DFT results

PdAuSn8 (C2), Bi substituting for Sn (site 2 of 2), 1 in 24 by PBEsol → D(E) averaged from about 0.4 eV below to about 0.4 eV above EF 0.404 states/eV per atom
C15 Laves phase TaV2 by PBEsol → D(E) averaged from about 0.4 eV below to about 0.4 eV above EF 1.321 states/eV per atom
trigonal Pt3Se4Te2 (P3m1) by PBE → D(E) averaged from about 0.4 eV below to about 0.4 eV above EF 0.301 states/eV per atom
tetragonal Nb4CN2 (I-4m2), neutral N vacancy (V_N) (site 1 of 2), 35 atoms per supercell by r2SCAN+SOC → D(E) averaged from about 0.4 eV below to about 0.4 eV above EF 0.438 states/eV per atom